At the PBE level, PdCo3Ni3AgIn4 (space group Pm, No. 6) (remark: doubtful: the cell and its end members may not have kept one structure) shows a formation energy referenced to the Pmm2 phases of PdNi6AgIn4 and PdCo6AgIn4 of 12.41 meV per atom.